Calculated properties

Sb6Se6TeS2 (Cm) was studied in GW (G0W0@HSE06), where its calculated VBM–CBM gap equals 0.71 eV.

Mg₂Hf₂SbAs (Cmcm) was studied in DFT-HSE06, where its DOS near E_F (about ±0.4 eV) equals 0.362 states/eV per atom and its ΔE_mix vs. I4/mmm MgHfSb and I4/mmm MgHfAs equals 19.52 meV/atom.

SrLa₄Te₅(1 0 0) surface (I4/mmm) (4.5 Å film) was studied in DFT-HSE06, where its work function φ equals 2.61 eV.

The (001) surface of HfPdAu2 (Pmmn) (20.0 Å film) was studied in DFT-HSE06 (remark: doubtful: it includes the strain energy of another functional's geometry), where its surface energy equals 1.42 J m⁻².

Within GAM, ScRhIn₅ (P4/mmm) is found to have a DOS near E_F (about ±0.4 eV) of 0.363 states/eV per atom.

InGaNAs(1 1 0) surface (Pmc2₁) (9.9 Å film) was studied in DFT (LDA), where its calculated VBM–CBM gap equals 0.57 eV.

Within r2SCAN+D3(BJ)-ATM+SOC, a sheet of Pt3TeS5 (remark: doubtful) is found to have an ionisation energy of 5.50 eV.

Ir₃Zn (I4/mmm) was studied in PET-OMAD-S (machine-learned potential), where its atomic volume equals 13.8 A^3/atom.

TiCrAlC(112̄0) surface (P6̄m2) (4.4 Å film) was studied in PBEsol+DMFT, where its largest long-lived d-shell local moment in the paramagnetic state equals 0.199 μB, its max. instantaneous d moment equals 1.918 μB and its quasiparticle mass enhancement 1/Z equals 1.153.

Within DFT-PBEsol, a neutral vacancy on the In sublattice (site 2 of 7) in In₇GaAs₆Sb₂ (Pm) (32-atom cell) (remark: doubtful) is found to have a net spin magnetization integrated over the cell of 0.460 μB and a largest local spin magnetic moment μ_spin of 0.038 μB.

Ca₆AuSb₂(101̄0) surface (P6̄2m) (14.2 Å film) was studied in DFT-r2SCAN, where its mean nearest-neighbor separation equals 3.131 Å, its separation of the film's two opposite outermost atomic planes equals 12.48 Å and its minimum atomic pair distance r_min equals 3.046 Å.

Within OFR2, MgRh2In (Fm-3m) is found to have a DOS near E_F (about ±0.2 eV) of 0.338 states/eV per atom and a Fermi velocity averaged over the Fermi surface of 6.905 10⁵ m/s.